Computed values

TiGeO4 (space group F-43m) / DFT-PBE (remark: doubtful) / formation energy: -2.3 eV/atom
NbZrSe$_2$Te$_2$, two-dimensional crystal / DFT-PBE (remark: doubtful) / work function φ: 4.5 eV
tetragonal PbZr$_2$SiO$_8$ (space group I$\bar{4}$m2) / DFT-PBEsol / V/N: 12 A^3/atom
cubic HfSn intermetallic (space group Pm$\bar{3}$m) / WC (remark: doubtful: it includes the strain energy of another functional's geometry) / relative total energy (P213 phase taken as zero): 203.7 meV atom⁻¹